## lanthanum yttrium aluminum oxide (LaYAl₂O₆) (R32), Pb-for-Al substitution, 1 out of 8
DFT (PBEsol) results
substitution energy E_sub: 8.87 eV

## ordered Ga₀.₇₅Al₀.₂₅As (P3m1), neutral vacancy on the Al sublattice, relative to the pure elements, supercell of 32 atoms
DFT (PBE) results
remark: doubtful
energy of formation: 3.47 eV

## dhcp Al (P63/mmc)
DFT (LDA) results
remark: doubtful
average DOS within approximately ±0.4 eV of the Fermi level: 0.450 states/eV per atom

## ordered GaTe₀.₅Se₀.₅, neutral Ga-on-Se antisite in a sheet, calculated in a cell of 36 atoms
PBE+D3(BJ) results
total magnetic moment per cell: 1 Bohr magnetons
largest on-site spin moment: 0.295 Bohr magnetons

## InAlPAs (R3m), neutral P-on-In antisite, relative to the pure elements, supercell of 28 atoms
DFT (PBE) results
energy of formation: 1.46 eV

## ordered InTe₀.₇₅S₀.₂₅ (Pm)
PBE+D3(BJ) results
computed band-gap energy: 0.22 eV

## Si₂N₂O (Cmc2₁)
PBE0@PBE results
computed band-gap energy: 7.09 eV

## α-CaH₂ (100) surface, thickness t = 5.9 Å
DFT (PBE) results
surface energy: 0.55 J/m2

## indium selenide (InSe) (Pnnm)
DFT (PBEsol) results
lattice parameter along the a axis: 4.456 Å
lattice parameter b: 11.08 Å
c-axis lattice parameter: 4.131 Å
density: 6.309 g cm⁻³
mean distance to the closest neighbouring atom: 2.646 Å
minimum interatomic distance: 2.646 Å
experimental value: InSe (phase not stated): density 5.55 g/cm³

## theta-Al₂O₃ (100) surface, thickness t = 11.6 Å
DFT (PBE) results
mean distance to the closest neighbouring atom: 1.800 Å
film thickness (nucleus to nucleus): 9.708 Å
minimum interatomic distance: 1.763 Å

## Hf2SSeTe2 (P3m1), I substituting for S, 1 in 4
PBE+D3(BJ) results
average DOS within approximately ±0.4 eV of the Fermi level: 0.433 states/eV per atom

## 4H diamond (C), (0001) surface, 16.5 Å thick hydrogen-passivated film
PW91 results
computed smallest direct gap: 2.462 eV
experimental value: bulk C (diamond, Fd-3m): smallest direct gap 7.3 eV (298 K)

## ordered NbW₀.₅Mo₀.₅ (010) surface (Cmmm), thickness t = 9.1 Å
DFT (PBEsol) results
WF: 4.64 eV

## ordered Sc₀.₈In₀.₂N (110) surface (I4/mmm), thickness t = 4.6 Å
DFT (PBE) results
computed band-gap energy: 0.99 eV

## titanium nickel silicide (TiNiSi) (P4/nmm)
revPBE results
average DOS within approximately ±0.2 eV of the Fermi level: 0.537 states/eV per atom

## vanadium tantalum carbide (VTaC₂) (P4/mmm), (110) surface, thickness t = 8.7 Å
DFT (r2SCAN) results
average DOS within approximately ±0.2 eV of the Fermi level: 0.530 states/eV per atom

## Pb4SnSe5 (I4/mmm)
DFT (LDA) results
lattice parameter along the a axis: 4.245 Å
c-axis lattice parameter: 30.03 Å
density: 8.236 g cm⁻³
mean distance to the closest neighbouring atom: 2.983 Å
minimum interatomic distance: 2.942 Å

## RuRh (R-3m)
PW91 results
average DOS within approximately ±0.2 eV of the Fermi level: 1.068 states/eV per atom
mean Fermi velocity ⟨v_F⟩: 5.946 10⁵ m/s

## ordered MoS₁.₅Se₀.₅ (P3m1), neutral vacancy on the S sublattice (site 2 of 3), relative to the pure elements, supercell of 24 atoms
PBE+D3(BJ) results
energy of formation: 3.41 eV

## In₅Al₃P₃Sb₅ (Pm)
SevenNet-l3i5 (machine-learned potential) results
volume: 30.1 Å³/atom

## Zr₃CN (R3c), O-for-N substitution, 1 out of 6
DFT (r2SCAN) results
substitution energy E_sub: -2.10 eV

## cuprostibite (Cu₂Sb), Ga-for-Sb substitution, 1 out of 8
DFT (r2SCAN) results
average DOS within approximately ±0.4 eV of the Fermi level: 0.302 states/eV per atom

## ordered MoAs₀.₅P₀.₅ (010) surface (Pmc2₁), thickness t = 19.2 Å
DFT (LDA) results
remark: doubtful: it includes the strain energy of another functional's geometry
surface energy: 2.62 J/m2

## TiTaCN (R3m)
DFT (PBEsol) results
volume: 10.2 Å³/atom